Q: What does DD-PBE0 on HSE06 geometries give for Ir substituting for Hf (Ir_{Hf}) in monoclinic HfO2 (charge +2, spin 3/2, about C1 symmetry, nucleus: Ir with 6 O at 1.86 to 2.01 Å, part of the defect and with the most spin) (remark: the ground state is unsure)?
A: The Voronoi atomic spin population ρ is 1.625 electrons.

Q: What does r2SCAN on HSE06 geometries give for a Ga antisite on the As site next to N substituting for As (Ga_{As}–N_{As}) in GaAs (charge -1, spin 1/2, about C1 symmetry, nucleus: Ga with 1 Ga at 2.45 Å and 3 As at 2.47 to 2.50 Å, 2.45 Å from the atom with the most spin)?
A: The Voronoi atomic spin population ρ is 0.064 electrons.

Q: What does hybrid DFT (HSE06) give for Zn substituting for Y (Zn_{Y}) in cubic Y2O3 (charge 0, spin 1/2, on the Y site with 6 O at a mean 2.28 Å, about C1 symmetry, nucleus: Y with 6 O at 2.25 to 2.29 Å, 2.26 Å from the atom with the most spin) (remark: a lower, rearranged state exists)?
A: The Voronoi atomic spin population ρ is -0.012 electrons, the s-orbital spin population in the atom's PAW sphere is -0.002 electrons, the atomic p spin population ρ_p (PAW sphere) is -0.007 electrons and the d-projected spin magnetization within the atom's PAW sphere is -0.014 electrons.

Task: estimate the PBEsol on HSE06 geometries result for Al substituting for Si next to O substituting for C (Al_{Si}–O_{C}) in 4H-SiC (P63mc) (4H polytype, charge 0, spin 1/2, on the hexagonal site of C and the quasi-cubic site of Si, about C1 symmetry, nucleus: Si with 4 C at 1.87 to 1.89 Å, 2.9 Å from the atom with the most spin, the highest in isotropic coupling's size of 3 such).
Answer: Voronoi atomic spin population ρ 0.029 electrons

Task: estimate the r2SCAN on HSE06 geometries result for C substituting for Al next to Si substituting for Al (C_{Al}–Si_{Al}) in corundum (Al2O3) (charge +1, spin 1/2, about C3 symmetry, nucleus: Si with 6 O at 1.77 to 1.87 Å, part of the defect, 3.58 Å from the atom with the most spin).
Answer: Voronoi atomic spin population ρ 0.000 electrons

Q: What does PBEsol on HSE06 geometries give for Hf substituting for Al next to a vacant Al site (Hf_{Al}–Vac_{Al}) in AlN (charge -1, spin 1/2, about C1 symmetry, nucleus: Hf with 5 N at 1.93 to 2.54 Å, part of the defect, 4.3 Å from the atom with the most spin)?
A: The Voronoi atomic spin population ρ is 0.000 electrons.

Q: What does DD-PBE0 on HSE06 geometries give for a substitutional In atom next to a substitutional S atom (In_{Si}–S_{Si}) in Si (charge 0, spin 1/2, about C3v symmetry, nucleus: Si with 4 Si at 2.36 Å, 4.49 Å from the atom with the most spin, mean of 3 alike) (remark: probably depends on the cell's size)?
A: The Voronoi atomic spin population ρ is 0.001 electrons.

Q: What does r2SCAN on HSE06 geometries give for S on P's site next to a vacancy of Ga in zinc-blende GaP (F-43m) (charge -1, spin 1/2, about Cs symmetry, nucleus: Ga with 4 P at 2.33 to 2.38 Å, 2.33 Å from the atom with the most spin, mean of 2 alike)?
A: The Voronoi atomic spin population ρ is 0.004 electrons.

Task: estimate the DD-PBE0 on HSE06 geometries result for Zr substituting for La next to a vacant O site (Zr_{La}–Vac_{O}) in A-La2O3 (charge -2, spin 3/2, on the O site with 4 La at a mean 2.39 Å, about C3v symmetry, nucleus: La with 6 O at 2.39 to 2.99 Å, with the most spin, mean of 3 alike).
Answer: Voronoi atomic spin population ρ 0.450 electrons

Task: estimate the hybrid DFT (HSE06) result for Ag substituting for Si (Ag_{Si}) in zinc-blende Si0.5Ge0.5 (F-43m) (an ordered alloy, charge 0, spin 1/2, about Cs symmetry, nucleus: Ag with 4 Ge at 2.47 to 2.54 Å, part of the defect, 2.53 Å from the atom with the most spin) (remark: not the lowest state that a search found; not HSE06's ground state; may be spin-contaminated; sensitive to the k-mesh).
Answer: Voronoi atomic spin population ρ 0.139 electrons, s-orbital spin population in the atom's PAW sphere -0.002 electrons, atomic p spin population ρ_p (PAW sphere) 0.022 electrons and d-projected spin magnetization within the atom's PAW sphere 0.030 electrons

Q: What does DD-PBE0 on HSE06 geometries give for Sc substituting for Ga next to a vacant Ga site (Sc_{Ga}–Vac_{Ga}) in GaN (charge -2, spin 1/2, about C1 symmetry, nucleus: Sc with 4 N at 1.94 to 2.17 Å, part of the defect, 4.59 Å from the atom with the most spin)?
A: The Voronoi atomic spin population ρ is 0.001 electrons.

Q: What does r2SCAN on HSE06 geometries give for La substituting for Hf next to a H interstitial (La_{Hf}–H_{i}) in ordered Hf0.5Zr0.5O2 (Pc) (polar orthorhombic phase, Hf and Zr in alternate (001) planes, charge -1, spin 1/2, about C1 symmetry, nucleus: Zr with 7 O at 2.03 to 2.30 Å, 3.53 Å from the atom with the most spin) (remark: this charge is never the stable one)?
A: The Voronoi atomic spin population ρ is 0.008 electrons.

Task: estimate the r2SCAN on HSE06 geometries result for Sb on Sn's site next to a vacancy of Sn in rutile SnO2 (P42/mnm) (charge -2, spin 1/2, about C1 symmetry, nucleus: Sn with 6 O at 2.06 to 2.07 Å, 3.56 Å from the atom with the most spin) (remark: not fully relaxed).
Answer: Voronoi atomic spin population ρ -0.001 electrons

Task: estimate the DD-PBE0 on HSE06 geometries result for Al substituting for Si next to Y substituting for Hf (Al_{Si}–Y_{Hf}) in HfSiO4 (I41/amd) (charge -1, spin 1/2, about Cs symmetry, nucleus: Al with 4 O at 1.70 to 1.79 Å, part of the defect, 1.79 Å from the atom with the most spin).
Answer: Voronoi atomic spin population ρ -0.004 electrons

Task: estimate the PBEsol on HSE06 geometries result for Ga on Si's site next to interstitial Li in α-quartz SiO2 (P3221) (charge +1, spin 1/2, about C1 symmetry, nucleus: Si with 4 O at 1.60 to 1.64 Å, 3.8 Å from the atom with the most spin) (remark: HSE06, which gave the structure, may spread the hole too far).
Answer: Voronoi atomic spin population ρ -0.001 electrons

Q: What does r2SCAN on HSE06 geometries give for B substituting for Si next to an O antisite on the N site (B_{Si}–O_{N}) in sinoite (Si2N2O) (charge -1, spin 1/2, about C1 symmetry, nucleus: Si with 1 O at 1.64 Å, 3 N at 1.71 to 1.78 Å and 1 B at 2.27 Å, 2.27 Å from the atom with the most spin) (remark: this charge is never the stable one)?
A: The Voronoi atomic spin population ρ is 0.110 electrons.

Q: What does hybrid DFT (HSE06) give for a substitutional Ga atom next to a substitutional N atom (Ga_{Ge}–N_{Ge}) in Ge (at the measured lattice, charge -1, spin 1/2, about C3v symmetry, nucleus: Ge with 1 N at 2.08 Å and 3 Ge at 2.50 Å, with the most spin, mean of 3 alike) (remark: the cell is far too small for this state; sensitive to the k-mesh)?
A: The Voronoi atomic spin population ρ is 0.078 electrons, the s-orbital spin population in the atom's PAW sphere is 0.018 electrons, the atomic p spin population ρ_p (PAW sphere) is 0.023 electrons and the d-projected spin magnetization within the atom's PAW sphere is 0.002 electrons.

Task: estimate the r2SCAN on HSE06 geometries result for W substituting for Ti (W_{Ti}) in rutile TiO2 (charge 0, spin 1, about Cs symmetry, nucleus: O with 2 Ti at 1.95 to 2.00 Å and 1 W at 1.99 Å, 4.6 Å from the atom with the most spin, mean of 2 alike).
Answer: Voronoi atomic spin population ρ 0.039 electrons

Task: estimate the r2SCAN on HSE06 geometries result for P substituting for Si (P_{Si}) in zircon (ZrSiO4) (charge 0, spin 1/2, about Cs symmetry, nucleus: Si with 4 O at 1.61 to 1.63 Å, 3.67 Å from the atom with the most spin, mean of 2 alike) (remark: this charge is never the stable one).
Answer: Voronoi atomic spin population ρ 0.005 electrons

Task: estimate the r2SCAN on HSE06 geometries result for a Si antisite on the N site next to Ti substituting for Si (Si_{N}–Ti_{Si}) in β-Si3N4 (P63/m) (charge +3, spin 1, on the N site with 3 Si at a mean 1.74 Å, about Cs symmetry, nucleus: Si with 3 N at 1.70 to 1.75 Å, 2.71 Å from the atom with the most spin, mean of 2 alike).
Answer: Voronoi atomic spin population ρ 0.059 electrons